Calculated properties

formula & symmetry & case & theory & surface energy [J/m2] \\
\hline
Cs$_{2}$ZrPAs & Immm & (100) face, d$_{slab}$ = 5.2 Å & DFT-PBE & 0.18 \\